First-principles data

| Formula | System | Functional | Remark | Result |
|---|---|---|---|---|
| reaction Ru(C6H6)(chd)* + O* → Ru(cyclo[CCHCHCHCHCH])(chd)* + OH* on Ru(0001) | chd: 1,3-cyclohexadiene | harmonic transition-state theory on optB88-vdW//rev-vdW-DF2 | the same calculation in rev-vdW-DF2 missed its lab check on barriers | base-10 logarithm of the per-site forward rate constant in s⁻¹ at 200 °C and unit coverages -1.9; base-10 logarithm of the per-site forward rate constant in s⁻¹ at 300 °C and unit coverages 0.6; base-10 logarithm of the per-site forward rate constant in s⁻¹ at 400 °C and unit coverages 2.5; log10 of the reverse reaction rate per site in s⁻¹ at unit coverages and 300 °C -14.8 |
| the reaction Mo(CH2CHCH2)(CO)* → Mo(CH2CHCH2)* + CO* on Mo(110) | - | harmonic transition-state theory on r2SCAN+rVV10//rev-vdW-DF2 | the same calculation in rev-vdW-DF2 missed its lab check on barriers | log10 k$_{fwd}$ (s⁻¹) at 200 °C 2.1; log10 k$_{fwd}$ (s⁻¹) at 300 °C 4.0; log10 k$_{fwd}$ (s⁻¹) at 400 °C 5.5; log10 of the reverse reaction rate per site in s⁻¹ at unit coverages and 300 °C 8.4 |
| cleavage of chlorine from surface-bound SiCl$_{3}$CH$_{3}$, with SiCl$_{2}$CH$_{3}$ and Cl both staying adsorbed, on C54-TiSi$_{2}$(111) terminated by silicon | - | harmonic transition-state theory on r2SCAN+rVV10//rev-vdW-DF2 | the same calculation in rev-vdW-DF2 missed its lab check on barriers | log10 k$_{fwd}$ (s⁻¹) at 200 °C 3.4; log10 k$_{fwd}$ (s⁻¹) at 300 °C 5.0; log10 k$_{fwd}$ (s⁻¹) at 400 °C 6.0; log10 of the reverse reaction rate per site in s⁻¹ at unit coverages and 300 °C 2.1; log10 of the probability of reaction per surface impingement from the gas at 300 °C -8.1 |
| reaction cod* + O* → cyclo[CH2CH2CHCHCH2CHCHCH]* + OH* on Rh(211) | cod: 1,5-cyclooctadiene | harmonic transition-state theory on rev-vdW-DF2 | this method missed its lab check on barriers | base-10 logarithm of the per-site forward rate constant in s⁻¹ at 200 °C and unit coverages -1.5; base-10 logarithm of the per-site forward rate constant in s⁻¹ at 300 °C and unit coverages 1.1; base-10 logarithm of the per-site forward rate constant in s⁻¹ at 400 °C and unit coverages 2.9; log10 of the reverse reaction rate per site in s⁻¹ at unit coverages and 300 °C -3.5 |
| the reaction IrI2* → IrI* + I* on Ir(111) | - | harmonic transition-state theory on optB88-vdW//rev-vdW-DF2 | the same calculation in rev-vdW-DF2 missed its lab check on barriers | log10 k$_{fwd}$ (s⁻¹) at 200 °C 9.7; log10 k$_{fwd}$ (s⁻¹) at 300 °C 10.2; log10 k$_{fwd}$ (s⁻¹) at 400 °C 10.5; log10 of the reverse reaction rate per site in s⁻¹ at unit coverages and 300 °C 9.4 |
| dissociation of adsorbed AlCl3I into AlCl3* and I* on Al-terminated Al3Ta(110) | - | harmonic transition-state theory on optB88-vdW//rev-vdW-DF2 | the same calculation in rev-vdW-DF2 missed its lab check on barriers | log10 k$_{fwd}$ (s⁻¹) at 200 °C 6.1; log10 k$_{fwd}$ (s⁻¹) at 300 °C 7.2; log10 k$_{fwd}$ (s⁻¹) at 400 °C 8.0; log10 of the reverse reaction rate per site in s⁻¹ at unit coverages and 300 °C -0.4 |